Compound  Space group  Theory  Result
Li2AgPuCl8  P-1  r2SCAN+rVV10  CBM effective mass 6.10 m₀
Y2TeO6  P321  r2SCAN shifted to the HSE06 gap  n∞ 1.85; high-frequency dielectric constant ε∞ 3.44; index of refraction n for 589 nm light 1.88; birefringence Δn at long wavelengths 0.010; birefringence at a wavelength of 589 nm 0.011; Abbe value 49